Simulation summary

Crystal, Symmetry, Case, Theory, Remark, Surface formation energy [J/m²]
tantalum aluminum carbide Ta₃Al₃C, Fd-3m, (211) slab, DFT-r2SCAN, -, 2.2
Sc-Nb-Bi compound Sc₃Nb₂Bi₃, P6₃/mcm, (10-10) slab, r2SCAN+rVV10, -, 1.1
tantalum aluminum boride Ta₂AlB₂, Pmmn, (001) slab, DFT-r2SCAN, -, 1.6
SrYGaGeO₆ (111) surface, Pc, -, r2SCAN+rVV10, -, 1.6
YCuOTe (001) surface, P4/nmm, -, DFT-r2SCAN, -, 0.7
cesium gold hydride Cs₂AuH₂, I4/mmm, (210) slab, r2SCAN+rVV10, -, 0.3
tin arsenide Sn₅As₆, P3m1, (01-12) slab, DFT-r2SCAN, perhaps lowered by a distortion, 0.4
sodium aluminum carbide NaAlC, P4/nmm, (001) slab, DFT-r2SCAN, -, 0.4
actinium nickel carbide AcNiC₂, P4/nmm, "(111) slab, spin-restricted", DFT-r2SCAN, -, 0.5
ordered OsAs₀.₅P₁.₅ (001) surface, Pm, -, r2SCAN+rVV10, -, 2.0
Hf₂N₂Se (0001) surface, P-3m1, -, DFT-r2SCAN, -, 0.9
Na₃CuMgMo₃O₁₂ (100) surface, Ia-3, -, DFT-r2SCAN, -, 0.5
Ag₁₅Ge₂P₁₅N₃₂ (110) surface, I-4, -, DFT-r2SCAN, may be polar, 1.5
ZrPtAu, P-4m2, (201) surface, DFT-r2SCAN, -, 1.6
Ho2AlGe2, Immm, (121) surface, DFT-r2SCAN, -, 1.1
Zr-Zn compound Zr₂Zn₃, I4/mmm, (001) slab, DFT-r2SCAN, -, 1.3